First-principles data

r2SCAN gives YPt3Zn2 (P6/mmm) (remark: metallic, and in good metals electrons carry most of the heat) a K/μ of 2.11, a speed of longitudinal sound waves of 4.57 km/s, a transverse sound velocity of 2.46 km/s, a mean sound velocity v<sub>m</sub> of 2.75 km/s, a Θ<sub>D</sub> of 316 K and a κ<sub>min</sub> of 0.79 W m-1 K-1.
r2SCAN+rVV10 predicts that CdSnAsP (R3m) (remark: metallic, and in good metals electrons carry most of the heat) has a K/μ of 2.48, a speed of longitudinal sound waves of 4.12 km/s, a transverse sound velocity of 2.11 km/s, a mean sound velocity v<sub>m</sub> of 2.36 km/s, a Θ<sub>D</sub> of 235 K and a κ<sub>min</sub> of 0.52 W m-1 K-1.
r2SCAN predicts that MgLaON (Pca2<sub>1</sub>, No. 29) has a K/μ of 2.40, a speed of longitudinal sound waves of 5.50 km/s, a transverse sound velocity of 2.85 km/s, a mean sound velocity v<sub>m</sub> of 3.19 km/s, a Θ<sub>D</sub> of 379 K and a κ<sub>min</sub> of 0.99 W m-1 K-1.
r2SCAN gives In<sub>4</sub>Sc<sub>2</sub>YLa (R-3m, No. 166) (remark: metallic, and in good metals electrons carry most of the heat) a K/μ of 2.83, a speed of longitudinal sound waves of 3.81 km/s, a transverse sound velocity of 1.87 km/s, a mean sound velocity v<sub>m</sub> of 2.10 km/s, a Θ<sub>D</sub> of 212 K and a κ<sub>min</sub> of 0.48 W m-1 K-1.